First-principles data

formula  case  functional  remark  result
adlayer of NH on Al/Cu-terminated η2-CuAl(001) (axes b < c < a)  1.23 nm² cell  rev-vdW-DF2  not checked against measurements; the surface itself rearranges; lies above a mixture of thinner and denser layers in rev-vdW-DF2  mean formation energy per adsorbate (2.4 per nm², against NH3(g) and H2(g)) -0.45 eV; mean formation energy per adsorbate (4.1 per nm², against NH3(g) and H2(g)) -0.55 eV; mean formation energy per adsorbate (6.5 per nm², against NH3(g) and H2(g)) -0.65 eV
an adlayer of HCOO on Rh(100)  1.16 nm² cell  rev-vdW-DF2  -  mean formation energy per adsorbate (0.9 per nm², against H2O(g), CH4(g) and H2(g)) 1.02 eV; mean formation energy per adsorbate (2.6 per nm², against H2O(g), CH4(g) and H2(g)) 1.00 eV; mean formation energy per adsorbate (4.3 per nm², against H2O(g), CH4(g) and H2(g)) 0.98 eV; mean formation energy per adsorbate (5.2 per nm², against H2O(g), CH4(g) and H2(g)) 0.98 eV; mean formation energy per adsorbate (6.9 per nm², against H2O(g), CH4(g) and H2(g)) 1.01 eV; mean formation energy per adsorbate (7.7 per nm², against H2O(g), CH4(g) and H2(g)) 1.29 eV
NH overlayer on Ir(100)  1.19 nm² cell  optB88-vdW//rev-vdW-DF2  -  mean formation energy per adsorbate (0.8 per nm², against NH3(g) and H2(g)) -0.25 eV; mean formation energy per adsorbate (3.4 per nm², against NH3(g) and H2(g)) -0.22 eV; mean formation energy per adsorbate (5.0 per nm², against NH3(g) and H2(g)) -0.03 eV; mean formation energy per adsorbate (6.7 per nm², against NH3(g) and H2(g)) 0.06 eV; mean formation energy per adsorbate (8.4 per nm², against NH3(g) and H2(g)) 0.10 eV; mean formation energy per adsorbate (10.1 per nm², against NH3(g) and H2(g)) 0.15 eV
D0₂₃-ZrAl₃(110) (Al-terminated) with an adlayer of O atoms  1.47 nm² cell  optB88-vdW//rev-vdW-DF2  not checked against measurements; the surface itself rearranges; lies above a mixture of thinner and denser layers in rev-vdW-DF2  mean formation energy per adsorbate (8.2 per nm², against O2(g)) -4.52 eV; mean formation energy per adsorbate (12.2 per nm², against O2(g)) -4.56 eV; mean formation energy per adsorbate (16.3 per nm², against O2(g)) -4.63 eV